a-InGaZnO4 (low density, 4.75 g/cc), O atom (bonded to 1 In, 1 Ga and 2 Zn; 3.48 Å from the defect) at an O vacancy (charge +2; the missing O was bonded to 2 Ga and 1 Zn; nearest metals Ga at 2.5 Å, Ga at 2.9 Å, Zn at 3.0 Å, Ga at 3.6 Å and In at 3.8 Å)
functional: r2SCAN
remark: not checked against measurements; a learned potential made the glass; without the cell's charged background, about 0.2 eV higher per unit of positive charge; with the core hole its sign may differ
O 1s binding energy shift in the initial-state approximation, relative to the O mean in the pristine film: 0.63 eV
initial-state ΔBE(O 1s) vs. the same atom without the defect: 0.15 eV

In-Ga-Zn oxide (amorphous, 3:1:2 metal atomic ratio), O atom (bonded to 4 In; 3.18 Å from the defect) at an O vacancy (charge +2; the missing O was bonded to 3 In; nearest metals In at 2.1 Å, In at 2.2 Å, In at 2.6 Å, In at 2.7 Å and Zn at 3.6 Å)
functional: r2SCAN
remark: not checked against measurements; a learned potential made the glass; without the cell's charged background, about 0.2 eV higher per unit of positive charge; with the core hole its sign may differ
O 1s binding energy shift in the initial-state approximation, relative to the O mean in the pristine film: 0.23 eV
initial-state ΔBE(O 1s) vs. the same atom without the defect: 0.16 eV

amorphous gallium-zinc oxide (1:5 Ga:Zn), O atom (bonded to 4 Zn; 2.70 Å from the defect) at an O vacancy holding two H (charge 0; as two H on metals; the missing O was bonded to 4 Zn; nearest metals Zn at 1.7 Å, Zn at 1.8 Å, Zn at 2.8 Å, Zn at 2.9 Å and Zn at 3.7 Å)
functional: r2SCAN
remark: not checked against measurements; a learned potential made the glass; with the core hole its sign may differ
O 1s binding energy shift in the initial-state approximation, relative to the O mean in the pristine film: -0.10 eV
initial-state ΔBE(O 1s) vs. the same atom without the defect: -0.44 eV